DFT results

crystal, system, method, remark, transition level above valence band of monoclinic HfO2 (+4/+3) [eV], transition level below conduction band of monoclinic HfO2 (+4/+3) [eV], transition level above valence band of amorphous SiO2 (+4/+3) [eV], transition level below conduction band of amorphous SiO2 (+4/+3) [eV]
hafnium interstitial near the interface between monoclinic HfO2(001) and amorphous SiO2, "depth of 1.1 Å in amorphous SiO2 from interface 2, 5 O neighbor(s) in charge state +4, 6 O neighbor(s) in charge state -2", hybrid DFT (HSE06), one site in one model; a metastable level; includes a wider rearrangement of the stack; the defect moves or rebonds away from this site; not converged with the cell's size; this method missed its lab check, 3.93, 1.75, 4.55, 2.93